Computed values

r²SCAN+rVV10 on rescaled r²SCAN geometries gives Cl bound to the Ti vacancy in RuTi (Pm-3m, No. 221) (8 Ru and 5 Ti around the chlorine atom) (remark: not checked against measurements) a vacancy trapping energy of interstitial chlorine neglecting zero-point energy (positive when trapping is favorable) of 4.44 eV and a zero-point-corrected vacancy binding energy E<sub>bind</sub> of interstitial Cl (ZPE from r2SCAN, positive when binding is favorable) of 4.48 eV.
HSE06 on r²SCAN geometries predicts that an In atom (neighbours O at 2.06, 2.09, 2.14, 2.16 and 2.33 Å; nearest metal In at 3.23 Å; 7.03 Å from the defect) at an O vacancy holding one H (charge 0; as H on metal; the missing O was bonded to 2 Ga and 1 Zn; nearest metals Ga at 1.7 Å, Zn at 2.0 Å, Ga at 2.3 Å, Zn at 3.2 Å and Ga at 3.3 Å) in non-crystalline In–Ga–Zn oxide with [In]:[Ga]:[Zn] = 1:3:6 (remark: not checked against measurements; a learned potential made the glass; this method's Ga and In couplings were 30 to 70% too small in two measured radicals; the isotropic part lacks core polarization; this form is never the stable one in HSE06) has a ¹¹⁵In Fermi contact hyperfine coupling of 64.3 MHz, a ¹¹⁵In hyperfine coupling tensor principal component (smallest in magnitude) of 62.1 MHz, a ¹¹⁵In hyperfine interaction along the principal axis of second-strongest coupling of 62.2 MHz and a ¹¹⁵In A-tensor principal value (largest by absolute value) of 68.8 MHz.
r2SCAN gives the bromine interstitial (Br<sub>i</sub>) in TaN (P-62m, No. 189) (minimum-energy configuration, Br_N plus kicked-out N, Br coordination 5 Ta + 4 N, off-lattice host N) (remark: rough, from a coarse k-mesh) a V<sub>rel</sub> of 21.5 Å3.
r²SCAN on HSE06 geometries predicts that lithium substituting for magnesium neighboring lithium substituting for magnesium (Li<sub>Mg</sub>–Li<sub>Mg</sub>) in periclase (MgO) (charge 0, spin 1, about D2h symmetry, nucleus: O with 5 Mg at 2.07 to 2.10 Å and 1 Li at 2.12 Å, 3.04 Å from the atom with the most spin, mean of 4 alike) (remark: HSE06, which gave the structure, may spread the hole too far; in a test radical the isotropic part was over 25% off the all-electron value) has an isotropic hyperfine parameter a for ¹⁷O of -5.10 MHz and a ¹⁷O anisotropic hfi parameter (A∥ − a)/2 of -4.98 MHz.
HISS predicts that hafnium substituting for indium neighboring a vacant gallium site (Hf<sub>In</sub>–Va<sub>Ga</sub>) in InGaZnO<sub>4</sub> (P2/m, No. 10) (cation-ordered model, 6-fold O-coordinated In site, mean neighbour distance 2.19 Å, spin moment 1 μB at charge +1 and 2 μB at charge 0, higher-energy local minimum at charge +1) (remark: may be a broken-symmetry spin state; one charge is never the lowest (negative U); the carrier's state changes on the way, so the curve is extrapolated; the carrier changes its orbital on the way; from an extrapolated curve; such barriers missed their lab check, and real ones can be far lower) has an electron capture barrier E<sub>b</sub> (classical, CCD, initial charge state q = +1) of 0.61 eV.
ωB97X-D3(BJ) gives the gas-phase TS for protolytic formation of Si(CH<sub>3</sub>)(OH)<sub>3</sub> from Si(CH<sub>3</sub>)<sub>2</sub>(OH)<sub>2</sub> and H<sub>2</sub>O with release of CH<sub>4</sub> (on the S = 0 spin surface) an unsigned imaginary frequency ν<sub>i</sub> of 1280 cm-1, a Si···H separation in the additional bonding contact between the reactants of 1.82 Å, a Si–H Mayer BO (additional inter-reactant bond) of 0.14 and an overall charge on the first reactant's atoms by Hirshfeld (stockholder) partitioning of 0.00 e.
r²SCAN with a full core hole gives an O atom (neighbours Ga at 1.94 Å (which has 5 O), In at 2.20 Å (6 O), In at 2.22 Å (5 O), In at 2.46 Å (5 O); 1.55 Å from the defect) at an O vacancy (charge 0; the missing O was bonded to 2 In and 1 Ga; nearest metals Ga at 1.6 Å, In at 1.7 Å, In at 2.7 Å, In at 2.9 Å and Ga at 3.4 Å) in amorphous indium-gallium oxide (1:2 In:Ga) (remark: such values missed their lab check; a learned potential made the glass) a defect-induced shift of the same atom's O K-edge onset of -0.85 eV and an O K-edge absorption centroid shift relative to the same atom without the defect of -0.49 eV.
r²SCAN ΔSCF on HSE06 geometries predicts that a Hf atom (bonded to 1 H at 1.86 Å and 6 O at 2.00 to 2.52 Å; bonded to the added H; 0.9 Å into the amorphous SiO2 from the SiO2/Hf0.5Zr0.5O2 interface nearest the channel's lower face) at interstitial H (charge -1; 1.8 Å into the amorphous SiO2 from the SiO2/Hf0.5Zr0.5O2 interface nearest the channel's lower face) in a stack of Hf0.5Zr0.5O2/SiO2 on Si(001) (remark: atoms' shifts narrowly missed their lab check; one small model of the interface; without the defect, a final state kept from drawing electrons into an empty level; a final state kept from drawing electrons into an empty level; the frozen core made Hf's shifts 21% too large in test molecules) has a Hf 4f core-level shift (CLS) referenced to the same atom in the defect-free cell of -1.09 eV.
r2SCAN predicts that Cr at the bcc Mo Σ13 (510)[001] symmetric tilt boundary (1 solute atom per 0.76 nm²) (remark: only its sign was checked against measurements) has a Rice-Wang strengthening energy per solute atom (positive = strengthening, negative = embrittling), solute left at its as-cleaved site of -0.38 eV and an areal change in separation energy caused by the solute, with no solute rearrangement to other sites on the fracture surface of -0.08 J m⁻².
PBEsol on HSE06 geometries predicts that titanium substituting for aluminum neighboring zinc substituting for aluminum (Ti<sub>Al</sub>–Zn<sub>Al</sub>) in wurtzite AlN (P6<sub>3</sub>mc, No. 186) (charge -1, spin 1/2, about Cs symmetry, nucleus: Al with 4 N at 1.85 to 1.90 Å, 3.19 Å from the atom with the most spin, mean of 2 alike) has a Voronoi spin population of the atom of 0.007 electrons.
PW6B95-D3(BJ)//ωB97X-D3(BJ) gives the gas-phase ligand exchange Sn(C2H5)2(CH3)2 + Zn(C2H5)2 → Sn(C2H5)3(CH3) + Zn(C2H5)(CH3) (remark: not checked against measurements) a ΔH<sub>rxn</sub> at 298 K of -8.0 kJ mol⁻¹.
r²SCAN+rVV10 gives a shorted capacitor of wurtzite Zn0.67Mg0.33O (0001) between Al-ended RuAl(001) electrodes (8 cation planes thick, ordered alloy with zigzag chains of the rarer cation, CsCl-type RuAl strained to fit the film, abrupt single-domain model, at the interface that the polarization points toward) (remark: not checked against measurements; the electrode is strained by up to 5.9%; the film reconstructed here) a N<sub>contacts</sub>/A for O(film)–Al(electrode) of 2.4 per nm², a minimum distance between O in the film and Al in the electrode of 1.86 Å, a mean separation of film O and electrode Al atoms in contact across the interface of 1.87 Å, a N<sub>contacts</sub>/A for Zn(film)–Al(electrode) of 13.5 per nm², a minimum distance between Zn in the film and Al in the electrode of 2.55 Å and a mean separation of film Zn and electrode Al atoms in contact across the interface of 2.75 Å.
r²SCAN+rVV10 gives an N atom (in C2H6N; bonded to 2 C, and to Ti of the surface) of reacted Hf(NMe2)4 (split into C6H18HfN3 (on O and Ti) and C2H6N (on Ti)) on clean rutile-TiO<sub>2</sub>(110) slab (surface coverage 0.87 nm⁻²) (remark: other products may be lower) a nitrogen–carbon bond length of 1.45 Å, an adsorbate–substrate bond distance d(N–Ti) of 1.88 Å and a height z (z = 0 at the top heavy atom of the adsorbate-free surface) of 1.0 Å.
r2SCAN predicts that substitutional Hf on the Cu site in amorphous Cu<sub>50</sub>Ta<sub>50</sub> (mean value over the sites sampled) (remark: a learned potential made the glass) has a net atomic charge of Hf from Bader analysis of 1.09 e, an atomic volume of Hf from Bader analysis of 14.6 Å3, a magnetic moment of Hf of 0 μ_B and a NN distance around Hf of 2.53 Å.
HISS gives Ta on Hf's site near the interface of amorphous HfO2 on amorphous SiO2 (0.1 Å into the amorphous HfO2 from interface 2, at a site bonded to 7 O) (remark: one site in one model; includes a wider rearrangement of the stack; not converged with the cell's size; the same calculation in HSE06 missed its lab check) a thermodynamic transition level ε(-1/-3) relative to the valence band maximum of amorphous HfO<sub>2</sub> of 5.29 eV.
r²SCAN on HSE06 geometries predicts that the gold interstitial (Au<sub>i</sub>) in 4H-SiC (4H polytype, charge +2, spin 1/2, about Cs symmetry, nucleus: Si with 4 C at 1.83 to 1.90 Å, 1.83 Å from the atom with the most spin) (remark: the isotropic part lacks core polarization) has an isotropic hyperfine constant a(²⁹Si) of 20.1 MHz and an axial component b of the ²⁹Si hyperfine tensor (A∥ = a + 2b) of 0.12 MHz.
HISS + one-dimensional multiphonon theory with HSE06 coupling predicts that manganese substituting for zirconium (Mn<sub>Zr</sub>) in baddeleyite (ZrO<sub>2</sub>) (total spin moment of 4 μB in the -1 charge state and 5 μB in the -2 charge state) (remark: such values missed their lab check badly, and real capture can be far faster) has a direct multiphonon electron capture cross-section at 300 K, charge state -1 of 4.6e-20 cm².
r2SCAN gives S bound to the Al vacancy in TiAlN<sub>2</sub> (I4<sub>1</sub>/amd, No. 141) (S coordinated to 2 N, one Ti atom shifted from its own site onto the Al sublattice) (remark: rough, from a coarse k-mesh) a V<sub>rel</sub> of 13.1 Å3.
LC-ωPBE-D3(BJ)/SMD//B3LYP-D4 predicts that the aqueous oxidation of the Si-H bond of Si(SiH3)F2-H (a cluster model of silicon) by peracetic acid with HF (3 further explicit waters, etchant at 1 mol/L, its parts already together, multistep oxidation) (remark: this method missed its lab check) has a Δ‡G at 25 °C (greatest increase from the reactants or any preceding local minimum) of 91.1 kJ mol⁻¹ and a log10 of the Eyring rate constant per bond (s⁻¹) at 25 °C and 1 M preassociated etchant of -3.2.
r²SCAN+rVV10 gives an isolated Na atom on F–Si(111) with one F bonded to every outermost Si atom (remark: may depend on the cell and k-mesh; an idealized termination) a nearest-neighbour distance to F at the saddle point for the most facile hop of 2.16 Å, a transition-state height above the clean surface's topmost atom, for the lowest-barrier hop of 1.07 Å and a magnitude of the Hirshfeld atomic spin population N↑ − N↓ of the adatom at the easiest hop's saddle point of 0.00 μ_B.
r²SCAN+rVV10//rev-vdW-DF2 predicts that Ru(EtCp)(dmpd) adsorbed on Ru(10-15) precovered with 5.9 O per nm² (1.69 nm² cell, dmpd: 2,4-dimethylpentadienyl) (remark: the same calculation in rev-vdW-DF2 missed its lab check on clean surfaces; the layer rearranges into a higher form than its reference, and a lower one may exist; the search may have missed a lower arrangement of the layer) has an E<sub>ad</sub> (negative = bound) of -3.48 eV and an adsorption energy penalty vs. the clean surface (positive = weaker binding) of 1.22 eV.
transition-state theory on HSE06-D3(BJ)//r²SCAN+rVV10 predicts that the reaction In-O-H* + TiCl4 → In-O-TiCl3* + HCl (next cycle's ligand exchange; following O-H* + InMe3 → O-InMe2* + CH4 and then O-InMe2* + H2O → O-InMe(OH)* + CH4 and then O-InMe(OH)* + H2O → O-In(OH)2* + CH4; the grafted In is bonded to one O and one OH of the surface) on (101)-oriented alpha-cristobalite SiO<sub>2</sub> with a silanol number of 4.9 OH/nm2 (all single silanols) (calculated in a cell of 1.63 square nanometers) (remark: r2SCAN+rVV10 missed its lab check on barriers; a lower path may exist; other bonds change too; the starting surface has a lower form) has a log10(k/s⁻¹) from the adsorbed state at 100 °C of 0.0, a log10(k/s⁻¹) from the adsorbed state at 200 °C of 2.8, a log10(k/s⁻¹) from the adsorbed state at 300 °C of 4.6 and a log10(k/s⁻¹) from the adsorbed state at 400 °C of 5.9.
HSE06 on r²SCAN geometries gives an O atom (bonded to 1 Ga and 3 Zn; 3.04 Å from the defect) at an O vacancy holding two H (charge 0; as two H on metals; the missing O was bonded to 2 Ga and 1 Zn; nearest metals Zn at 1.7 Å, Ga at 2.3 Å, Ga at 2.3 Å, Zn at 3.4 Å and Ga at 3.4 Å) in amorphous gallium-zinc oxide (1:2 Ga:Zn) (remark: such values missed their lab check; a learned potential made the glass) a ¹⁷O NMR quadrupolar coupling parameter C_Q of -3.18 MHz.
r2SCAN predicts that an O atom (bonded to 2 In and 2 Zn; 2.59 Å from the defect) at an O vacancy holding one H (charge -1; as H on metal; the missing O was bonded to 1 In and 3 Zn; nearest metals In at 1.5 Å, Zn at 1.8 Å, Zn at 1.9 Å, Zn at 2.2 Å and In at 3.3 Å) in amorphous indium-zinc oxide (1:3 In:Zn) (remark: such values missed their lab check; a learned potential made the glass; it may ionize in a larger cell; metals trap two of the electrons, and in HSE06 such forms are almost never as stable as charge +1; the sign means little, as η is near 1) has a ¹⁷O NMR quadrupolar coupling parameter C_Q of -1.87 MHz and an EFG asymmetry parameter η of 0.92.